Compound & Symmetry & Theory & Result \\
\hline
MoS2 & P-6m2, hexagonal & r2SCAN+rVV10 & number of electrons in occupied 4d states per Mo atom 5.1; Mo 4d-band center vs. VBM (occupied states) -3.44 eV; number of electrons in occupied 3p states per S atom 4.3; S 3p-band center vs. VBM (occupied states) -3.64 eV \\
EuGa3(BO3)4 & C2 & DFT-r2SCAN & number of electrons in occupied 4p states per Ga atom 0.8; Ga 4p-band center vs. VBM (occupied states) -4.63 eV; number of electrons in occupied 2p states per B atom 1.0; B 2p-band center vs. VBM (occupied states) -4.67 eV; number of electrons in occupied 2p states per O atom 4.9; O 2p-band center vs. VBM (occupied states) -3.03 eV \\
ZnSiF6 & P-31c, trigonal & DFT-r2SCAN & number of electrons in occupied 3d states per Zn atom 10; Zn 3d-band center vs. VBM (occupied states) -2.28 eV; number of electrons in occupied 3p states per Si atom 0.6; Si 3p-band center vs. VBM (occupied states) -4.62 eV; number of electrons in occupied 2p states per F atom 5.7; F 2p-band center vs. VBM (occupied states) -2.38 eV \\
CrV(PO4)2 & P1, triclinic & r2SCAN+U & number of electrons in occupied 2p states per O atom 5.0; O 2p-band center vs. VBM (occupied states) -4.79 eV \\
Ca2RhGa2 & C2/m, monoclinic & DFT-r2SCAN & number of electrons in occupied 4d states per Rh atom 8.6; Rh 4d-band center vs. EF (occupied states) -2.34 eV; number of electrons in occupied 4s states per Ga atom 1.4; Ga 4s-band center vs. EF (occupied states) -6.28 eV; number of electrons in occupied 4p states per Ga atom 2.6; Ga 4p-band center vs. EF (occupied states) -2.05 eV \\
Sc10Ga3Te3 & P-62m & DFT-r2SCAN & number of electrons in occupied 3d states per Sc atom 1.9; Sc 3d-band center vs. EF (occupied states) -1.58 eV; number of electrons in occupied 4s states per Ga atom 1.3; Ga 4s-band center vs. EF (occupied states) -6.29 eV; number of electrons in occupied 4p states per Ga atom 2.9; Ga 4p-band center vs. EF (occupied states) -1.73 eV \\
TiFeRuIr & F-43m, cubic & DFT-r2SCAN & number of electrons in occupied 5d states per Ir atom 8.0; Ir 5d-band center vs. EF (occupied states) -3.59 eV \\
BaPd3In & Imma, orthorhombic & DFT-r2SCAN & number of electrons in occupied 5p states per Ba atom 6.0; Ba 5p-band center vs. EF (occupied states) -13.56 eV; number of electrons in occupied 4d states per Pd atom 9.5; Pd 4d-band center vs. EF (occupied states) -2.56 eV; number of electrons in occupied 5s states per In atom 1.3; In 5s-band center vs. EF (occupied states) -5.87 eV \\
YFeGe3 & Cmcm & DFT-r2SCAN & number of electrons in occupied 4d states per Y atom 2.1; Y 4d-band center vs. EF (occupied states) -3.79 eV; number of electrons in occupied 3d states per Fe atom 6.9; Fe 3d-band center vs. EF (occupied states) -2.67 eV; number of electrons in occupied 4s states per Ge atom 1.4; Ge 4s-band center vs. EF (occupied states) -9.29 eV \\
Ti5TaSn2 & P-4m2, tetragonal & DFT-r2SCAN & number of electrons in occupied 5p states per Sn atom 3.3; Sn 5p-band center vs. EF (occupied states) -3.12 eV \\
CsKPbO3 & C2/c, monoclinic & DFT-r2SCAN & number of electrons in occupied 5p states per Cs atom 5.9; Cs 5p-band center vs. VBM (occupied states) -7.12 eV; number of electrons in occupied 3p states per K atom 6.0; K 3p-band center vs. VBM (occupied states) -11.87 eV; number of electrons in occupied 6s states per Pb atom 1.0; Pb 6s-band center vs. VBM (occupied states) -6.27 eV \\
HfPd4Pt4 & I4/mmm, tetragonal & DFT-r2SCAN & number of electrons in occupied 5d states per Hf atom 2.8; Hf 5d-band center vs. EF (occupied states) -3.57 eV; number of electrons in occupied 4d states per Pd atom 9.3; Pd 4d-band center vs. EF (occupied states) -2.79 eV; number of electrons in occupied 5d states per Pt atom 9.0; Pt 5d-band center vs. EF (occupied states) -3.16 eV \\